Calculated properties

## polar o-phase (Pca21) ZrO2 (101) film with 6 layers of metal ions and vacuum on both sides, polar axis c, 1×2 cell, with 1 × (O²⁻ added on the positive face and O²⁻ taken off on the negative face) per 74 Å² cell
LDA on r2SCAN+rVV10 geometries results
remark: not checked against measurements
γ_surf (mean of both faces): 1.85 J/m^2
energy difference E − Em (m: bulk monoclinic P21/c phase): 754.2 meV per cation
bulk energy difference ΔE, parent phase minus monoclinic (P21/c) phase: 40.1 meV per cation
ΔE per added surface charge pair vs. the bare slab (ΔE < 0 is favorable): -0.643 eV
ΔE_vac (P+ surface minus P− surface): 0.26 eV

## unsupported 7-cation-layer HfO2 (001) slab cleaved from the tetragonal P42/nmc phase, indexed on a 3.6 × 3.6 × 5.2 Å cell, bare
PBEsol on r2SCAN+rVV10 geometries results
remark: not checked against measurements
γ_surf (mean of both faces): 1.44 J/m^2
energy difference E − Em (m: bulk monoclinic P21/c phase): 462.0 meV per cation
bulk energy difference ΔE, parent phase minus monoclinic (P21/c) phase: 134.8 meV per cation
absolute difference in E_vac between the top and bottom surfaces: 0.01 eV

## unsupported 6-cation-layer Hf0.5Zr0.5O2 (001) slab cleaved from the tetragonal P42/nmc phase, indexed on a 3.6 × 3.6 × 5.2 Å cell, Hf and Zr in alternate planes, at +3% biaxial strain, bare, held to its symmetry
PBEsol on r2SCAN+rVV10 geometries results
remark: not checked against measurements; keeps its phase only while its symmetry is held
γ_surf (mean of both faces, relative to the equally strained crystal): 1.38 J/m^2
energy relative to the unstrained bulk monoclinic (P21/c) phase: 609.8 meV per cation
absolute difference in E_vac between the top and bottom surfaces: 0.00 eV